Q: What does rev-vdW-DF2 give for NH3(ad) on a Rh(111) slab preloaded with 1.9 acac ligands per nm² (1.57 nm² cell, acac: acetylacetonate)?
A: The shortest N-Rh distance (adsorbate N, surface Rh) is 2.13 Å and the maximum N-H bond length within the adsorbate is 1.04 Å.